According to PBEsol, cubic intermetallic Li16Cu5Al11 [F-43m] has a bulk modulus of 56 GPa.